First-principles data

When C16H2Br2F10N4 (space group P-1, #2) (P = 6 GPa) is calculated with DFT-LDA (remark: doubtful), the mean electron effective mass is 3.59 m_e. When MgCuSTe (space group P4/mmm, #123) is calculated with MS-B86bl, the density of states within about 0.2 eV of the Fermi level is 0.422 states/eV per atom and the mean Fermi velocity is 4.809 10⁵ m/s. We ran mBEEF on Ba2Ti2O5 (space group Pmmm) (remark: doubtful) and found that its spin polarisation near the Fermi level is 65.32 %. When Al3Ga3N5As (space group P3m1, #156) is calculated with SevenNet-0 (machine-learned potential), the formation energy is -0.8 eV/atom. We ran HISS on CaGaAsO (space group P63mc) (remark: without LO-TO splitting) and found that its highest zone-center phonon frequency is 673 cm-1. We ran rev-vdW-DF2 on Al3B5N6As2 (space group Pmm2) and found that its density of states within about 0.4 eV of the Fermi level is 0.219 states/eV per atom. We ran GGA-PBEsol on CoNiCu (space group P3m1) (at 8 GPa) and found that its calculated band gap is 0.0 eV. When Ge2BiSbTe6 (space group Cm, #8) is calculated with r2SCAN meta-GGA, the calculated smallest direct gap is 0.245 eV. When LaCr2AlO6 (space group R3, #146) is calculated with GGA-PBEsol (remark: not the ground state; doubtful), the hole mass (harmonic mean over directions) is 3.369 m_e. We ran HSE06 hybrid DFT on IrNi2Si4 (space group R-3m, #166) and found that its volume is 13 Å³/atom. We ran GGA-PBEsol on UAuCu4 (space group F-43m, #216) (remark: doubtful: a reported test of magnetic order or of stability may not show what is said of it) and found that its largest spin moment on one atom is 1.340 μB. When V3ZrS8 (space group R-3m) (on the lattice of Hf3ZrS8) is calculated with r2SCAN+D3(BJ), the net magnetic moment is 0.3 μB/atom. When InBi (space group P4/nmm) (-3.6% biaxial strain in the (100) plane, other dimensions held) is calculated with MS0, the calculated band gap is 0.0 eV. When Pd9CoSn2 (space group P4/mmm, #123) is calculated with GGA-PBEsol, the net magnetic moment is 0.3 μB/atom. When C6H12N2PdS4 (space group P-1, #2) (biaxially strained by -3% in the (100) plane) is calculated with HSE06+D3, the volume is 11 Å³/atom. We ran r2SCAN meta-GGA on Ag5NiSn2 (space group R3m) and found that its density of states within about 0.2 eV of the Fermi level is 0.331 states/eV per atom. When Zr3AlP (space group Cmcm, #63) is calculated with PET-MAD-S 1.6 (machine-learned potential) (remark: without LO-TO splitting), the highest zone-center phonon frequency is 452 cm-1. We ran HSE06 hybrid DFT on PbSnHgSe3 (space group P21/m, #11) and found that its volume is 31 Å³/atom. We ran GGA-PBEsol on CrZn12 (space group Im-3, #204) (in the CrAl12 lattice) and found that its density of states within about 0.4 eV of the Fermi level is 0.416 states/eV per atom, its spin polarisation near the Fermi level is 2.10 % and its largest spin moment on one atom is 2.894 μB. We ran GGA-PBEsol on MnFe3 (space group P4/mmm, #123) and found that its density is 8.584 g/cm³ and its mean distance to the nearest neighbour is 2.406 Å. When Lu3ScGe4 (space group Cm) (-1% biaxial strain in the (010) plane) is calculated with GGA-PBEsol, the volume is 20 Å³/atom. We ran r2SCAN meta-GGA on scheelite zirconium orthogermanate (biaxially strained by -1% in the (001) plane) and found that its energy relative to the unstrained cell is 3.414 meV/atom and its mean in-plane stress, positive in tension is -4.891 GPa. When Cs2PbSi (space group Cmcm) is calculated with GGA-PBEsol, the lowest optical phonon at the zone centre (negative if imaginary) is -97.86 cm⁻¹. We ran GGA-PBEsol on Mg4GeTeSe4 (space group I4/m) and found that its formation energy is -1.0 eV/atom. We ran GGA-PBEsol on Rb2PdPtO4 (space group C2) (C2 order) (remark: doubtful: it relaxed to a cell whose proportions differ from the given one's by over 8%) and found that its volume is 21 Å³/atom. When Fe2SnSi (space group P4/mmm) (on the lattice of Fe2GaSi) is calculated with PBEsol+DMFT, the largest lasting moment of a d shell in the paramagnet is 0.127 μB, the largest instantaneous moment of a d shell is 1.554 μB and the mass enhancement of the quasiparticles is 1.276. When Mn5Ni6Si (space group Immm, #71) is calculated with MACE-MPA-0 (machine-learned potential), the bulk modulus is 147 GPa. When TaFe4Hg (space group F-43m, #216) (in the TaFe4Zn lattice) is calculated with PBEsol+DMFT, the largest lasting moment of a d shell in the paramagnet is 1.047 μB, the largest instantaneous moment of a d shell is 2.006 μB and the mass enhancement of the quasiparticles is 2.516. We ran GGA-PBEsol on Ca4Pt4Si3Ge (space group R3, #146) and found that its density of states within about 0.4 eV of the Fermi level is 0.293 states/eV per atom. We ran r2SCAN meta-GGA on Nb7Cu (space group I4/mmm, #139) ([001]–[100] shear strain: +5.4%) and found that its mean distance to the nearest neighbour is 2.739 Å, its shortest distance from Cu to its first shell of neighbours is 2.763 Å and its longest distance from Cu to its first shell of neighbours is 2.865 Å. When Li2HgSiS2Se2 (space group Fmm2, #42) is calculated with SevenNet-0+D3(BJ) (machine-learned potential), the formation energy is -0.8 eV/atom. When Sn3SeTe2 (space group P-3m1, #164) (in the Ge3SeTe2 lattice) is calculated with r2SCAN+rVV10 (remark: doubtful: differences from other cells or methods may come from unequal k-meshes, smearings or other settings), the shear modulus (Hill average) is 33.79 GPa and the Young's modulus (Hill average) is 90.12 GPa.